First-principles data

At the r2SCAN + spin-orbit coupling level, FePd$_6$Au$_2$ (C2/m, monoclinic) shows a m$_{orb}$(Fe) for M ∥ a of 0.046 μ_B and a μ$_{orb}$ of Fe (spins ∥ b) of 0.060 μ_B.

At the r2SCAN + spin-orbit coupling level, Li$_2$MnSnCl$_6$ (R3, rhombohedral) shows a m$_L$(Mn) with the spin axis along [0.01 1 −0.01] of 0.005 μ_B and a m$_L$(Mn) with the spin axis along [1 0.42 −0.89] of 0.005 μ_B.

At the r2SCAN + spin-orbit coupling level, CrCoB (Pnma, orthorhombic) shows a m$_L$(Cr) with the spin axis along [1 −0.35 0] of -0.002 μ_B, a m$_L$(Co) with the spin axis along [1 −0.35 0] of 0.011 μ_B and an orbital magnetic moment of chromium with spins along c of -0.004 μ_B.

At the r2SCAN + spin-orbit coupling level, HfVAu4 (P4/mmm) shows a μ$_{orb}$ of V (spins ∥ b) of -0.015 μ_B and an orbital magnetic moment of vanadium with spins along c of 0.032 μ_B.

According to r2SCAN + spin-orbit coupling, Y$_2$Mg$_2$Fe (I4/mmm, tetragonal) has an orbital magnetic moment of yttrium with spins along c of -0.006 μ_B.

At the r2SCAN + spin-orbit coupling level, W$_2$Fe$_3$Ir$_4$ (C2/m, monoclinic) shows a m$_L$(W) with the spin axis along [1 0 0.29] of 0.008 μ_B and a μ$_{orb}$ of W (spins ∥ b) of -0.010 μ_B.

According to r2SCAN + spin-orbit coupling, CaFeAgP (P4/nmm, tetragonal) has an orbital magnetic moment of iron with spins along [1 $\bar{1}$ 0] of 0.060 μ_B and an orbital magnetic moment of iron with spins along c of 0.049 μ_B.

At the r2SCAN + spin-orbit coupling level, Co$_2$FeAl (P4/mmm, tetragonal) shows an orbital magnetic moment of iron with spins along c of 0.046 μ_B, a m$_{orb}$(Co) for M ∥ a of 0.040 μ_B and a m$_{orb}$(Fe) for M ∥ a of 0.048 μ_B.

According to r2SCAN + spin-orbit coupling, YMnRhSi$_2$ (I$\bar{4}$m2, tetragonal) has an orbital magnetic moment of yttrium with spins along [3 0 $\bar{1}$] of 0.000 μ_B, an orbital magnetic moment of manganese with spins along [3 0 $\bar{1}$] of 0.023 μ_B, a μ$_{orb}$ of Y (spins ∥ b) of 0.002 μ_B and a μ$_{orb}$ of Mn (spins ∥ b) of 0.023 μ_B.

At the r2SCAN + spin-orbit coupling level, Y$_2$Fe$_3$Si (P6$_3$/mmc, hexagonal) shows an orbital magnetic moment of iron with spins along c of 0.055 μ_B and a m$_{orb}$(Fe) for M ∥ a of 0.047 μ_B.

According to r2SCAN + spin-orbit coupling, Ce2Fe17C3 (R-3m) has an orbital magnetic moment of carbon with spins along c of -0.006 μ_B and a m$_{orb}$(C) for M ∥ a of -0.006 μ_B.

At the r2SCAN + spin-orbit coupling level, Rb$_3$CaMn$_2$Br$_9$ (P$\bar{3}$m1, trigonal) shows an orbital magnetic moment of manganese with spins along c of 0.013 μ_B and a m$_{orb}$(Mn) for M ∥ a of 0.013 μ_B.

At the r2SCAN + spin-orbit coupling level, Rb$_2$GdScS$_4$ (P$\bar{3}$m1, trigonal) shows a m$_{orb}$(Gd) for M ∥ a of 0.017 μ_B and a m$_L$(Gd) with the spin axis along [0.05 0.10 1] of 0.017 μ_B.

At the r2SCAN + spin-orbit coupling level, Cr$_2$N (Pbcn, orthorhombic) shows a μ$_{orb}$ of Cr (spins ∥ b) of -0.011 μ_B and a m$_{orb}$(Cr) for M ∥ a of -0.009 μ_B.

According to r2SCAN + spin-orbit coupling, Ti4Co2Pt3 (P-3m1) has a m$_L$(Co) with the spin axis along [−0.04 −0.09 1] of 0.044 μ_B and a m$_L$(Co) with the spin axis along [0.50 1 0.02] of 0.043 μ_B.

According to r2SCAN + spin-orbit coupling, Li5CrO4 (P2/m) has a m$_L$(Cr) with the spin axis along [1 0 −0.87] of -0.024 μ_B and a m$_L$(Cr) with the spin axis along [0.97 0 1] of -0.024 μ_B.